Calculated properties

Compound; Space group; System; Theory; Remark; Result; lab value
PaRu2In; Fm-3m; -; DFT-PBEsol; without LO-TO splitting; highest phonon wavenumber at q = 0 (without LO–TO splitting) 163 cm^-1; -
TaW3SSe7; P3m1; -0.5% uniaxial strain along [11-20]; rev-vdW-DF2; -; "mean density of states in a window of roughly ±0.4 eV centred on E_F 0.223 states/eV per atom; total energy per atom referenced to zero strain 0.344 meV/atom; uniaxial stress σ (positive in tension) -0.874 GPa"; -
AgGaTe2; P-4m2; -; DFT-PBEsol; -; calculated E_g 0.00 eV; AgGaTe2 (chalcopyrite, I-42d): band gap 1.32 eV (298 K, direct)
TiNb3O8; P-3m1; -; rev-vdW-DF2; -; "mean density of states in a window of roughly ±0.4 eV centred on E_F 0.637 states/eV per atom; DOS spin polarization near E_F 47.82 %; largest local spin magnetic moment μ_spin 0.579 μ_B"; -